At the the Boltzmann equation for a metal (r2SCAN, scaled by Ziman's formula, with PBEsol's spin-orbit correction) level, ScMg2Sn (P4/mmm) shows a phonon-limited resistivity at 77 K by Ziman's formula of 1.41 μΩ cm.
According to r2SCAN, with independent particles, β-V3S has a film's extinction coefficient k at 193 nm of 1.81, a film's refractive index n at 193 nm of 1.11 and a thickness for an optical density of 3 at 193 nm of 62 nm.
According to DFT-r2SCAN, Ta3C2 (R-3m) has a volume of 13 Å³ per atom.
According to Slack's formula on r2SCAN's elastic constants, MgBe2Te3 (Cmc2_1) has a lattice thermal conductivity at 300 K by Slack's formula of 3.3 W/(m K).